O substituting for P (site 4 of 7) in In4Al3P7 (R3m) (1 in 21) was studied in r2SCAN meta-GGA (remark: doubtful: the moment doesn't fit the electron count, so bands are partly filled on this k-mesh), where its net spin magnetic moment per cell equals 0.875 μB and its highest spin magnetic moment among all atomic sites equals 0.055 μB.
Silicon substituting for phosphorus in tetragonal PH$_{4}$I (P4/nmm) (site fraction 1/8) was studied in rVV10 (remark: doubtful: the moment doesn't fit the electron count, so bands are partly filled on this k-mesh), where its net spin magnetic moment per cell equals 0.849 μB and its highest spin magnetic moment among all atomic sites equals 0.074 μB.
Neutral antisite rhodium on the manganese sublattice in a sheet of RhMn$_{3}$Te$_{8}$ (36-atom simulation cell) was studied in HISS, where its net spin magnetic moment per cell equals 22.42 μB and its highest spin magnetic moment among all atomic sites equals 3.868 μB.
Within rMS-RPBEl, a neutral molybdenum vacancy defect (next to 3 S and 3 Se) in trigonal Mo$_{2}$SSe$_{2}$Te (P3m1) (24-atom simulation cell) (remark: doubtful) is found to have a net spin magnetic moment per cell of 0.375 μB and a highest spin magnetic moment among all atomic sites of 0.087 μB.
Within vdW-DF2, bromine substituting for sulfur (site 1 of 3) in orthorhombic AgCu$_{2}$PS$_{4}$ (Pmn2$_{1}$) (site fraction 1/16) is found to have a net spin magnetic moment per cell of 1 μB and a highest spin magnetic moment among all atomic sites of 0.250 μB.
Within PBEsol+SOC, tungsten substituting for vanadium in scheelite-type YVO$_{4}$ (I4$_{1}$/a) (site fraction 1/4) is found to have a net spin magnetic moment per cell of 0.995 μB, a highest spin magnetic moment among all atomic sites of 0.359 μB and a largest single-atom μ$_{orb}$ (magnitude) of 0.001 μB.
Within DFT (PBEsol), a neutral F interstitial in AlSeO4F (P-1) (28-atom cell) is found to have a net spin magnetic moment per cell of 1 μB and a highest spin magnetic moment among all atomic sites of 0.506 μB.
Within DFT (PBEsol), calcium substituting for molybdenum in layered hexagonal MgMoN$_{2}$ (site fraction 1/8) (remark: doubtful: the moment doesn't fit the electron count, so bands are partly filled on this k-mesh) is found to have a net spin magnetic moment per cell of 1.867 μB and a highest spin magnetic moment among all atomic sites of 0.252 μB.
Within PBEsol+D3(BJ), arsenic substituting for selenium (site 3 of 7) in trigonal In$_{2}$Ga$_{6}$Se$_{7}$S (P3m1) (site fraction 1/21) (remark: doubtful) is found to have a net spin magnetic moment per cell of 0.119 μB and a highest spin magnetic moment among all atomic sites of 0.047 μB.
Within r2SCAN meta-GGA, S substituting for N (next to 4 Sc) in ScAlN2 (R3m) (1 in 16) is found to have a net spin magnetic moment per cell of 1 μB and a highest spin magnetic moment among all atomic sites of 0.106 μB.
Vanadium substituting for silicon in orthorhombic Cu$_{2}$SiS$_{3}$ (Cmc2$_{1}$) (site fraction 1/6) was studied in r²SCAN+rVV10, where its net spin magnetic moment per cell equals 1 μB and its highest spin magnetic moment among all atomic sites equals 1.173 μB.
Within r²SCAN+rVV10, antimony substituting for sulfur in zinc-blende BeS (site fraction 1/27) is found to have a net spin magnetic moment per cell of 1 μB and a highest spin magnetic moment among all atomic sites of 0.202 μB.
Within r²SCAN+rVV10, selenium substituting for bromine (site 1 of 2) in monoclinic Tl$_{2}$ReBr$_{6}$ (C2/m) (site fraction 1/24) (remark: not the ground state) is found to have a net spin magnetic moment per cell of 11 μB and a highest spin magnetic moment among all atomic sites of 2.124 μB.
Within r²SCAN+rVV10, bismuth substituting for arsenic in trigonal CaMn$_{2}$As$_{2}$ (P-3m1) (site fraction 1/12) is found to have a net spin magnetic moment per cell of 0.000 μB and a highest spin magnetic moment among all atomic sites of 4.236 μB.
P substituting for S (site 2 of 5) in Sn2Pt2S5Se3 (Pm) (1 in 10) was studied in r²SCAN+D3(BJ), where its net spin magnetic moment per cell equals 1 μB and its highest spin magnetic moment among all atomic sites equals 0.324 μB.
A neutral indium vacancy defect (site 3 of 6) in monoclinic In$_{6}$AlAs$_{2}$Sb$_{5}$ (Cm) (42-atom simulation cell) was studied in vdW-DF2 (remark: doubtful), where its net spin magnetic moment per cell equals 0.361 μB and its highest spin magnetic moment among all atomic sites equals 0.026 μB.
Within DFT (PBEsol), phosphorus substituting for sulfur (site 1 of 2) in monoclinic Ag$_{2}$Ga$_{2}$S$_{3}$Te (C2) (site fraction 1/12) (remark: doubtful) is found to have a net spin magnetic moment per cell of 0.325 μB and a highest spin magnetic moment among all atomic sites of 0.075 μB.
Within r²SCAN+rVV10, manganese substituting for niobium in monoclinic NbAs$_{2}$ (C2/m) (site fraction 1/16) (remark: doubtful: the moment doesn't fit the electron count, so bands are partly filled on this k-mesh) is found to have a net spin magnetic moment per cell of 2.404 μB and a highest spin magnetic moment among all atomic sites of 3.345 μB.
Within DFT (PBEsol), a neutral indium vacancy defect (site 1 of 3) in orthorhombic InAlPSb (Pmm2) (24-atom simulation cell) (remark: doubtful) is found to have a net spin magnetic moment per cell of 0.100 μB and a highest spin magnetic moment among all atomic sites of 0.018 μB.
A neutral Mg vacancy (site 3 of 3) in Mg6CoNiO8 (P4/mmm) (32-atom cell) was studied in EV93, where its net spin magnetic moment per cell equals 7.999 μB and its highest spin magnetic moment among all atomic sites equals 1.972 μB.
Within HSE06 hybrid DFT, Co substituting for Nb in Cu3Nb2O8 (P-1) (1 in 4) (remark: not the ground state; doubtful) is found to have a net spin magnetic moment per cell of 4 μB and a highest spin magnetic moment among all atomic sites of 0.958 μB.
Within DFT (PBEsol), Ni substituting for Ga in wurtzite GaN (P63mc) (1 in 18) is found to have a net spin magnetic moment per cell of 3 μB and a highest spin magnetic moment among all atomic sites of 1.605 μB.
Within r²SCAN+D3(BJ), a neutral S interstitial in Sn4GeSSe9 (P1) (30-atom cell) (remark: doubtful) is found to have a net spin magnetic moment per cell of 0.244 μB and a highest spin magnetic moment among all atomic sites of 0.044 μB.
Within DFT (PBEsol), Sb substituting for Mg in MgO2 (Pa-3) (1 in 16) is found to have a net spin magnetic moment per cell of 1 μB and a highest spin magnetic moment among all atomic sites of 0.063 μB.